Ga2Ag2Ca (I4/mmm), Cd on the Ga site (Cd_Ga), 1 in 18
functional: GGA-PBEsol
density of states N(E) averaged over approximately E_F ± 0.4 eV: 0.481 states/eV per atom

Ru9Ir5 (P3m1), Co substituting for Ru (site 4 of 9), 11.1% Co
functional: LDA
density of states N(E) averaged over approximately E_F ± 0.4 eV: 0.955 states/eV per atom
spin polarization P close to the Fermi level: -1.19 %
largest local magnetic moment (spin contribution): 1.282 μ_B

La6As2P3S (C2/m), neutral As vacancy, 36-atom cell
functional: rMS-RPBEl
density of states N(E) averaged over approximately E_F ± 0.4 eV: 0.348 states/eV per atom

Pt2GeSi (Pmc21), neutral Pt vacancy (site 1 of 4), 32-atom cell
functional: HSE12
density of states N(E) averaged over approximately E_F ± 0.4 eV: 0.195 states/eV per atom

W3V13 (Amm2), Ti on the W site (Ti_W) (next to 12 V and 2 W), 1 in 6
functional: r²SCAN
density of states N(E) averaged over approximately E_F ± 0.4 eV: 1.411 states/eV per atom

Ni4PdIrGe4Si2 (I4mm)
functional: GGA-PBEsol
density of states N(E) averaged over approximately E_F ± 0.4 eV: 0.482 states/eV per atom
isotropic shear modulus μ (Hill approximation): 53.18 GPa
VRH Young's modulus: 143.7 GPa
ω_max(Γ) of the simulation cell: 382.0 1/cm
ΔE_mix vs. P4mm PdNi2Ge2Si and P4mm IrNi2Ge2Si: -3.826 meV/atom
Poisson's ratio (Voigt–Reuss–Hill average): 0.351

Sr2Ag3In6 (P-62m)
functional: r²SCAN
density of states N(E) averaged over approximately E_F ± 0.4 eV: 0.375 states/eV per atom

In4Y3Sr (P4/mmm), neutral Y-on-Sr antisite (Y_Sr), 32-atom cell
functional: optB88-vdW
density of states N(E) averaged over approximately E_F ± 0.4 eV: 0.638 states/eV per atom

CaLa3Fe4O12 (Pm), neutral O vacancy (site 2 of 8), 40-atom cell
functional: HSE
density of states N(E) averaged over approximately E_F ± 0.4 eV: 0.008 states/eV per atom
total spin magnetic moment of the cell: 40 μ_B
largest local magnetic moment (spin contribution): 4.163 μ_B

InFe2Ba3O9 (P-3m1)
functional: r2SCAN+rVV10
density of states N(E) averaged over approximately E_F ± 0.4 eV: 0.143 states/eV per atom
spin polarization P close to the Fermi level: 59.02 %
largest local magnetic moment (spin contribution): 3.009 μ_B

NbTi3Ge8 (C222), neutral vacant Ge site (Va_Ge) (next to 5 Ge, 1 Nb and 4 Ti), 24-atom cell
functional: LDA
density of states N(E) averaged over approximately E_F ± 0.4 eV: 0.490 states/eV per atom

Ga2Hf5Sb (Fmmm), neutral vacant Ga site (Va_Ga), 32-atom cell
functional: r²SCAN
density of states N(E) averaged over approximately E_F ± 0.4 eV: 0.895 states/eV per atom

L12 FeNi3, Ta on the Ni site (Ta_Ni), 1 in 24
functional: mTASK
density of states N(E) averaged over approximately E_F ± 0.4 eV: 0.556 states/eV per atom
spin polarization P close to the Fermi level: -51.72 %
largest local magnetic moment (spin contribution): 3.349 μ_B

Ta5C2N3 (Cm)
functional: HSE
density of states N(E) averaged over approximately E_F ± 0.4 eV: 0.381 states/eV per atom

BaMgCu2 (P63/mmc), Mn substituting for Cu, 1 in 16
functional: N12
density of states N(E) averaged over approximately E_F ± 0.4 eV: 0.607 states/eV per atom
spin polarization P close to the Fermi level: -13.63 %
largest local magnetic moment (spin contribution): 3.467 μ_B

Hf2Y4As5P (Cm)
functional: LDA
density of states N(E) averaged over approximately E_F ± 0.4 eV: 0.293 states/eV per atom